{"formula": "MgZnO2", "sg": "R-3m", "case": "+2% biaxial strain in the (0001) plane, other dimensions held", "xc": "DFT-PBE", "harmonic mean of the directional hole effective masses [mₑ]": 1.214, "strain energy per atom [meV per atom]": 8.718, "average in-plane stress (tensile positive) [GPa]": 7.093}
{"formula": "CuGaCr2Se6", "sg": "No. 146", "case": "+1% strain along the [0001] axis, no transverse cell relaxation", "xc": "HSEsol", "calculated E_g [eV]": 0.00}
{"formula": "Cd2Bi2O7", "sg": "No. 12", "xc": "DFT-PBEsol", "remark": "doubtful: it relaxed to a cell whose proportions differ from the given one's by over 8%", "density of states within about 0.4 eV of the Fermi energy [states/eV per atom]": 0.116}
{"formula": "ordered CdS0.5Se0.5", "sg": "No. 123", "xc": "DFT (LDA)", "bulk elastic modulus [GPa]": 81}
{"formula": "Pt2AgIn", "sg": "No. 123", "xc": "DFT-PBEsol", "remark": "without LO-TO splitting", "ω_max(Γ) [1/cm]": 187}
{"formula": "Ga2AlP3", "sg": "No. 119", "case": "at the lattice parameters of Ga2AlAs3", "xc": "RPBE", "calculated E_g [eV]": 0.91}
{"formula": "InBiGaAlSb4", "sg": "No. 39", "case": "(100) in-plane biaxial strain of -3%", "xc": "DFT-r2SCAN", "density of states within about 0.4 eV of the Fermi energy [states/eV per atom]": 0.217, "strain energy per atom [meV per atom]": 11.37, "average in-plane stress (tensile positive) [GPa]": -1.602}
{"formula": "Ba2ZrTiO6", "sg": "P4mm", "case": "-3.6% biaxial strain in the (001) plane", "xc": "rigid-ion Morse (force field)", "remark": "doubtful", "cell volume per atom [Å3/atom]": 13.2}